When the reaction Cu(hfac)(vtms)* → Cu(vtms)* + hfac* on Al-terminated θ-CuAl2(001) precovered with 13.7 H per nm² (1.83 nm² cell, hfac: hexafluoroacetylacetonate, vtms: vinyltrimethylsilane, SiC5H12) is calculated with harmonic transition-state theory on optB88-vdW//rev-vdW-DF2 (remark: the same calculation in rev-vdW-DF2 missed its lab check on clean surfaces' barriers; the surface itself rearranges; the layer rearranges into a higher form than its reference, and a lower one may exist; may include a further rebuilding of the surface; may be too fast, as any rise to the separated fragments isn't counted), the base-10 logarithm of the reaction probability per incident gas molecule at 300 °C, if not blocked by the layer is 0.0.